DFT results

At the CCSD(T)//ωB97X-D3(BJ) level, the gas-phase ion-pair formation e⁻ + GeBr2I → GeBrI⁺ + Br⁻ + e⁻ (remark: not checked against measurements) shows a thermochemical threshold at 0 K of 7.52 eV.

At the RPBE ΔSCF on r2SCAN+rVV10 geometries level, a surface Co atom (bonded to 7 Si, and to Si of the adsorbate; 0.5 Å below the adsorbate-free surface's top heavy atom) beside reacted SiH2(NEt2)2 (split into C8H21N2Si (on Co and Si) and H (on Co)) on CoSi2(111) without adsorbates, its outer trilayer consisting of one Co plane between two Si planes (coverage 0.91 per nm²) (remark: its lab check passed, but had no case like this; its calibration, in a metal, may not carry over; other products may be lower) shows a Co 2p3/2 core-level binding energy (CLBE, Fermi-level reference, aligned to one measured peak) of 778.90 eV.